Q: What does PBEsol give for monoclinic SnMgO2 (space group P21/m)?
A: The electron effective mass is 0.65 mₑ.

Q: What does LDA give for rhombohedral B6N5As (space group R32) (1.5 GPa)?
A: The electron effective mass is 0.68 mₑ.

Task: estimate the optB88-vdW result for PbZnTe2 (space group P3m1).
Answer: electron effective mass 0.31 mₑ

Task: estimate the r²SCAN result for monoclinic Na4FeO3 (space group Cc) (uniaxial strain ε = +1% along [001]).
Answer: electron effective mass 0.48 mₑ

Task: estimate the PBEsol result for BaAg2O2 (space group I41/amd).
Answer: electron effective mass 0.98 mₑ

Q: What does r²SCAN give for monoclinic Mg4SnSiO8 (space group C2/m)?
A: The electron effective mass is 0.35 mₑ.

Task: estimate the LDA result for B2NP (space group Pmm2) (at 0.5 GPa).
Answer: electron effective mass 0.73 mₑ

Q: What does BLYP give for tetragonal SrZrO3 (space group I4/mcm) (-0.8% uniaxial strain along [001])?
A: The electron effective mass is 0.69 mₑ.